DFT results

compound  symmetry  method  ratio of the second-largest to the largest principal plasma energy  mean interband contribution to Im ε between 800 and 2500 nm  spectrally averaged (700–1350 nm) volume-normalised absorption of a small nanosphere in water [μm² per μm³]  spectrally averaged (400–700 nm) volume-normalised absorption of a small nanosphere in water [μm² per μm³]
RbBa$_3$Bi$_4$O$_{12}$  #155  r2SCAN  0.81  3.6  37.7  8.1